formula & symmetry & system & functional & remark & result \\
\hline
Ru(0001) with 1.0 F per nm² on its terrace & - & etch step *RuO2F + *F → RuO2F2(g) (the Ru is an adatom, and takes F from the terrace), 1.01 nm² cell & rev-vdW-DF2//r2SCAN+rVV10 & not checked against measurements; a structure isn't fully relaxed & reaction energy to the adsorbed product in its lowest form found 0.31 eV; ΔE_des of the volatile product from its most stable adsorbed configuration located 4.57 eV \\
tetragonal P42/nmc ZrO₂ with Ge substituting 3.12% of the cations & - & stress-free, Zr₃₁GeO₆₄ SQS supercell, one configuration & LDA & the same calculation in r2SCAN+rVV10 missed its lab check & mean static dielectric constant at fixed strain 34.7; lowest principal low-frequency permittivity at constant strain, electronic plus ionic 22.7; intermediate principal value of the clamped static dielectric tensor 40.5; ε_max^S (static, largest principal value) 40.9 \\
NbP & I4₁md, no. 109 & freestanding NW (wire axis ∥ [110], D = 0.93 nm), 20-atom Nb₁₀P₁₀ repeat unit & PBEsol on rescaled r2SCAN geometries & partly reconstructed from the ideal cut; functionals differ widely on its moments & largest local magnetic moment on any atom 0.00 μ_B \\
wurtzite GaN with Sc on 8.33% of the cation sites & - & (0001) film at +1% biaxial strain, one quasi-random Ga44Sc4N48 cell, single domain & GGA-PBEsol & not checked against measurements & elastic stiffness constant C11 306 GPa; elastic stiffness constant C12 118 GPa; elastic stiffness constant C13 98 GPa; elastic stiffness constant C33 314 GPa; elastic stiffness constant C44 87 GPa \\
B2 RuAl & Pm3̄m, no. 221 & palladium replacing ruthenium (Pd_{Ru}) & GGA-PBEsol & not checked against measurements & isotropic elastic dipole (positive for lattice expansion) 1.2 eV \\
a vacancy of O at the 180° domain wall on (010) in polar orthorhombic (Pca21) HfO2 & - & with the tetragonal pattern kept and the polar layers in register, charge +2, defect at (0.25, 0.25, 0.25) of the non-polar parent's cell, 4-fold O site, one defect per 53 Å² of wall, wall moving with oxygen staying in its cation tetrahedron & r2SCAN on r2SCAN+rVV10 geometries & not checked against measurements & E_b of the pristine domain wall (same wall area) 0.282 eV \\
ordered Hf₀.₅Zr₀.₅O₂ & Pc, no. 7 & complex of a native oxygen interstitial and a hydrogen interstitial (Oᵢ–Hᵢ), polar orthorhombic phase, Hf and Zr in alternate (001) planes, charge +1, at a 3-fold site of O, C1 symmetry, local vibrational mode: the highest of 4, mainly a stretch of O-H & HSE06 at r2SCAN's lattice & - & vibrational frequency in the harmonic approximation 3704 cm-1 \\
amorphous phase of In-Ga-Zn-O with 5:1:3 cation stoichiometry & - & In atom (neighbours O at 2.07, 2.09, 2.12, 2.17 and 2.35 Å; nearest metal Zn at 2.95 Å; 4.14 Å from the defect) at an O vacancy (charge +1; the missing O was bonded to 4 In; nearest metals In at 1.9 Å, In at 2.1 Å, In at 2.1 Å, In at 2.5 Å and Zn at 3.2 Å) & r²SCAN & not checked against measurements; a learned potential made the glass; the structure isn't a minimum in HSE06; it may ionize in a larger cell; this method's Ga and In couplings were 30 to 70% too small in two measured radicals; the isotropic part lacks core polarization; this form is never the stable one in HSE06 & A_iso(¹¹⁵In) 106 MHz; ¹¹⁵In A-tensor principal value (smallest by absolute value) 104 MHz; principal ¹¹⁵In hyperfine coupling constant of intermediate magnitude 104 MHz; ¹¹⁵In hyperfine coupling tensor principal component (largest in magnitude) 112 MHz \\